Calculated properties

We ran r2SCAN + spin-orbit coupling on free carriers (electrons) in monoclinic AgGeNbO5 (C2/c) and found that its thermoelectric power (TEP) at 300 K with doping of 1e+18 per cubic centimetre is -537 uV/K, its thermoelectric power (TEP) at 300 K with doping of 1e+19 per cubic centimetre is -342 uV/K, its thermoelectric power (TEP) at 300 K with doping of 1e+20 per cubic centimetre is -167 uV/K and its thermoelectric power (TEP) at 300 K with doping of 1e+21 per cubic centimetre is -71 uV/K.

We ran HSE06 + spin-orbit coupling on holes in the valence band of orthorhombic Y2BaO4 (Cmcm) and found that its thermoelectric power (TEP) at 300 K with doping of 1e+18 per cubic centimetre is 743 uV/K, its thermoelectric power (TEP) at 300 K with doping of 1e+19 per cubic centimetre is 545 uV/K, its thermoelectric power (TEP) at 300 K with doping of 1e+20 per cubic centimetre is 349 uV/K and its thermoelectric power (TEP) at 300 K with doping of 1e+21 per cubic centimetre is 168 uV/K.

We ran r2SCAN + spin-orbit coupling on electrons in Ru2NbAl (Fm-3m) (remark: The undoped crystal's own electrons and holes change the coefficient by 10 μV/K or more up to 10²⁰ per cm³ at 300 K, up to 10²⁰ at 600 K and up to 10²⁰ at 900 K, and the second set's often at heavier doping and lower temperature too. Those values, of which some even have their sign reversed, hang on the overlap, and on giving electrons and holes the same relaxation time. HSE06 gives these bands a gap of 0.19 eV) and found that its thermoelectric power (TEP) at 300 K with doping of 1e+18 per cubic centimetre is -1 uV/K, its thermoelectric power (TEP) at 300 K with doping of 1e+19 per cubic centimetre is -3 uV/K, its thermoelectric power (TEP) at 300 K with doping of 1e+20 per cubic centimetre is -20 uV/K and its thermoelectric power (TEP) at 300 K with doping of 1e+21 per cubic centimetre is -23 uV/K.

When free carriers (electrons) in orthorhombic NaKTe (Pnma) is calculated with r2SCAN + spin-orbit coupling, the thermoelectric power (TEP) at 300 K with doping of 1e+18 per cubic centimetre is -311 uV/K, the thermoelectric power (TEP) at 300 K with doping of 1e+19 per cubic centimetre is -134 uV/K and the thermoelectric power (TEP) at 300 K with doping of 1e+20 per cubic centimetre is -36 uV/K.

We ran HSE06 + spin-orbit coupling on holes in the valence band of monoclinic C6H15NO8 (P21) (remark: The holes are so heavy that they may hop rather than move in bands, which the calculation assumes) and found that its thermoelectric power (TEP) at 300 K with doping of 1e+18 per cubic centimetre is 755 uV/K, its thermoelectric power (TEP) at 300 K with doping of 1e+19 per cubic centimetre is 556 uV/K, its thermoelectric power (TEP) at 300 K with doping of 1e+20 per cubic centimetre is 357 uV/K and its thermoelectric power (TEP) at 300 K with doping of 1e+21 per cubic centimetre is 152 uV/K.

When holes in BiPtSbO6 (P-31c) is calculated with HSE06 + spin-orbit coupling, the thermoelectric power (TEP) at 300 K with doping of 1e+18 per cubic centimetre is 669 uV/K, the thermoelectric power (TEP) at 300 K with doping of 1e+19 per cubic centimetre is 471 uV/K, the thermoelectric power (TEP) at 300 K with doping of 1e+20 per cubic centimetre is 275 uV/K and the thermoelectric power (TEP) at 300 K with doping of 1e+21 per cubic centimetre is 90 uV/K.

We ran r2SCAN + spin-orbit coupling on holes in BiZrO4 (P-1) (remark: The undoped crystal's own electrons and holes change the coefficient by 10 μV/K or more up to 10¹⁸ per cm³ at 900 K, and the second set's often at heavier doping and lower temperature too. Those values hang on the gap, and on giving electrons and holes the same relaxation time. r2SCAN usually makes a gap too narrow. HSE06 gives these bands a gap of 2.26 eV) and found that its thermoelectric power (TEP) at 300 K with doping of 1e+18 per cubic centimetre is 707 uV/K, its thermoelectric power (TEP) at 300 K with doping of 1e+19 per cubic centimetre is 509 uV/K, its thermoelectric power (TEP) at 300 K with doping of 1e+20 per cubic centimetre is 314 uV/K and its thermoelectric power (TEP) at 300 K with doping of 1e+21 per cubic centimetre is 128 uV/K.

When electrons in ZnVO3F (P21/m) is calculated with r2SCAN + spin-orbit coupling (remark: The electrons are so heavy that they may hop rather than move in bands, which the calculation assumes), the thermoelectric power (TEP) at 300 K with doping of 1e+18 per cubic centimetre is -707 uV/K, the thermoelectric power (TEP) at 300 K with doping of 1e+19 per cubic centimetre is -509 uV/K, the thermoelectric power (TEP) at 300 K with doping of 1e+20 per cubic centimetre is -314 uV/K and the thermoelectric power (TEP) at 300 K with doping of 1e+21 per cubic centimetre is -145 uV/K.